First-principles data

WC gives Au substituting for Hg (4-fold site) in Cs5Hg19 [I4/m] (1 in 19) a density of states within about 0.4 eV of the Fermi level of 0.366 states/eV per atom.